Computed values

With r2SCAN, we obtain for a (001)-oriented TaNb$_4$Se$_2$S$_2$ surface in C2/m (outermost layer Se, subsurface Nb) an average surface stress (f$_{xx}$ + f$_{yy}$)/2 (positive in tension) of -1.2 N/m.
With r2SCAN, we obtain for a (001)-oriented Sc$_8$C$_2$N$_3$ surface in C2/m (outermost layer half a layer of N, subsurface 3 Sc) an average surface stress (f$_{xx}$ + f$_{yy}$)/2 (positive in tension) of -0.7 N/m.
Calculations on the (101) surface of LaSbS in P4/nmm (ending in S over Sb) with r2SCAN+rVV10 yield an average surface stress (f$_{xx}$ + f$_{yy}$)/2 (positive in tension) of 0.8 N/m.
With r2SCAN, we obtain for the (011) surface of Zn3(HPO4)(SeO3)2·H2O in P-1 (ending in ZnHSe over O) an average surface stress (f$_{xx}$ + f$_{yy}$)/2 (positive in tension) of 0.5 N/m.
Calculations on a (101)-oriented SrCa$_2$Zn$_4$ surface in Immm (outermost layer half a layer of Sr, subsurface Ca) with r2SCAN yield an average surface stress (f$_{xx}$ + f$_{yy}$)/2 (positive in tension) of 0.5 N/m.
Calculations on a (101)-oriented BaAg$_2$Ge$_2$ surface in I4/mmm (outermost layer half a layer of Ba, subsurface Ag) with r2SCAN yield an average surface stress (f$_{xx}$ + f$_{yy}$)/2 (positive in tension) of 0.9 N/m.
With r2SCAN+U, we obtain for the (010) surface of Sc2V2O7 in P-1 (ending in O over O, Sc, V, O and O) an average surface stress (f$_{xx}$ + f$_{yy}$)/2 (positive in tension) of 0.4 N/m.
With r2SCAN, we obtain for a (100)-oriented Y$_2$RuZn surface in P4/mmm (outermost layer half a layer of Y, subsurface RuZn) an average surface stress (f$_{xx}$ + f$_{yy}$)/2 (positive in tension) of 0.3 N/m.